Calculated properties

Y2PdGa (space group P21/m, No. 11), palladium-site copper (CuPd), 1/8 substitution by DFT (PBEsol) => substitutional energy 1.32 eV
PtCu2Al (space group I-4m2, No. 119), aluminum-site silicon (SiAl), 1/8 substitution by DFT (PBEsol) => substitutional energy 0.68 eV
YSc2N3 (space group Cmcm), P substituting for N (next to 2 Sc and 3 Y), 1 in 18 by HSE06 hybrid DFT => substitutional energy 2.59 eV
BaLaAgS3 (space group Cmcm), Br substituting for S (5-fold site), 1 in 18 by DFT (PBEsol) => substitutional energy 0.53 eV
fluorite calcium fluoride, calcium-site palladium (PdCa), 1/8 substitution by AM05 (remark: doubtful: it includes the strain energy of another functional's geometry) => substitutional energy 9.52 eV
A-site-ordered perovskite EuCu3Mn4O12, manganese-site bismuth (BiMn), 1/8 substitution by DFT (PBEsol) (remark: not the ground state) => substitutional energy 3.79 eV
LaCu2GeSi (space group I4mm, No. 107), silicon-site antimony (SbSi), 1/5 substitution by SevenNet-l3i5 (machine-learned potential) => substitutional energy 0.15 eV
Ta2NbW3 (space group C2/m), Mo substituting for Ta (site 2 of 3), 1 in 12 by PET-OMat-S (machine-learned potential) => substitutional energy -0.03 eV
Na3InSb2 (space group P21/c, No. 14), antimony-site germanium (GeSb) (site 3 of 4), 1/16 substitution by r2SCAN meta-GGA => substitutional energy 1.48 eV
wolframite-type indium vanadate (space group P2/c, No. 13), indium-site silver (Ag_In), 1/4 substitution by r2SCAN+rVV10 => substitutional energy 5.60 eV
ordered Mg0.5Zn1.5LaGa2 (space group C222, No. 21), gallium-site tin (SnGa) (site 2 of 3), 1/12 substitution by r2SCAN+SOC (remark: doubtful: it includes the strain energy of another functional's geometry) => substitutional energy 0.25 eV
enargite-type Cu3SbS4, antimony-site cadmium (CdSb), 1/4 substitution by DFT (PBEsol) => substitutional energy -0.40 eV
indium antimonide (space group P3m1, No. 156), indium-site scandium (ScIn), 1/18 substitution by r2SCAN+D3(BJ)-ATM (remark: doubtful: it includes the strain energy of another functional's geometry) => substitutional energy -0.73 eV
zinc-blende MgSe (space group F-43m), Sn substituting for Mg, 1 in 27 by r2SCAN meta-GGA => substitutional energy 3.18 eV
A15 triniobium aluminide, niobium-site silver (AgNb), 1/24 substitution by r2SCAN+SOC (remark: doubtful: it includes the strain energy of another functional's geometry) => substitutional energy 0.35 eV
Ag3AsO4 (space group P-43n), Ta substituting for As, 1 in 4 by r2SCAN+SOC => substitutional energy -4.59 eV
ordered Ga0.5Al0.5As0.75Sb0.25 (space group P3m1, No. 156), aluminum-site beryllium (BeAl) (site 2 of 2), 1/8 substitution by vdW-DF3-opt1 (remark: doubtful: it includes the strain energy of another functional's geometry) => substitutional energy 0.71 eV
perovskite YGaO3 (space group Pnma, No. 62), oxygen-site phosphorus (PO) (4-fold site), 1/24 substitution by HSE06 hybrid DFT => substitutional energy 8.01 eV
orthorhombic perovskite potassium niobate, niobium-site bismuth (BiNb), 1/6 substitution by DFT (PBEsol) (remark: doubtful: the cell isn't fully relaxed) => substitutional energy 7.22 eV
WAl4 (space group Cm), Ge substituting for Al (site 2 of 7), 1 in 24 by HSE06 hybrid DFT => substitutional energy 0.33 eV
tetragonal lanthanum vanadate, lanthanum-site potassium (K_La), 1/6 substitution by r2SCAN meta-GGA (remark: doubtful) => substitutional energy 10.90 eV
β-aluminum titanate, aluminum-site zinc (ZnAl), 1/12 substitution by r2SCAN+D3(BJ) => substitutional energy 6.43 eV
HfZr4MoN6 (space group P3m1, No. 156), zirconium-site lead (PbZr) (site 1 of 4), 1/16 substitution by optB88-vdW (remark: doubtful: it includes the strain energy of another functional's geometry) => substitutional energy 5.83 eV
Mn4Co3 (space group R-3), Mg substituting for Mn (next to 6 Co and 2 Mn), 1 in 16 by r2SCAN meta-GGA => substitutional energy 0.90 eV